Simulation summary

* MgNi3F8 in R-3m, no. 166, two-dimensional crystal, 1 layer thick: rev-vdW-DF2 magnetic moment per atom 0.50 μ_B/atom
* VNbO4 (110) surface in C2/m, no. 12, t_film = 7.3 Å: PBEsol magnetic moment per atom 0.33 μ_B/atom